Calculated properties

Within LAK on r2SCAN geometries, an O atom (bonded to 2 In and 1 Ga; 3.67 Å from the defect) at an O vacancy (charge 0; the missing O was bonded to 2 In and 1 Zn; nearest metals In at 1.7 Å, In at 2.0 Å, Zn at 2.6 Å, Ga at 3.4 Å and Ga at 3.7 Å) in InGaZnO4 with an amorphous structure (remark: such values missed their lab check; a learned potential made the glass) is found to have a quadrupole coupling C_Q of ¹⁷O of 5.50 MHz.